Computed values

Ga5Al3P8 in R3m was studied in PBEsol, where its εs equals 11.8.
Within r2SCAN, Mg3Zn3S2Te3Se in Cm (+2% uniaxial strain along [010], other dimensions held) is found to have an εs of 9.0.
YSF in Pnma (-2% biaxial strain in the (001) plane) was studied in r2SCAN+D3(BJ), where its εs equals 10.9.
Within PBEsol, Ba2BiTaO6 in R-3 (remark: doubtful: two programs disagree under PBEsol) is found to have an εs of 92.7.
Cd2GaPN4 in Pmn2_1 was studied in PBEsol (remark: doubtful), where its εs equals 11.8.
Within r2SCAN, Zn5Se3STe in Cm ((001)-plane biaxial strain: +1%) is found to have an εs of 9.8.
FrScTe2 in P63/mmc was studied in r2SCAN+D3(BJ), where its εs equals 14.0.
Zn3CdGa2P2N8 in P1 was studied in PBEsol, where its εs equals 10.7.